{"formula": "BaSrTiSnO6", "sg": "F-43m", "xc": "GW (G0W0@PBE)", "calculated VBM–CBM gap [eV]": 5.04}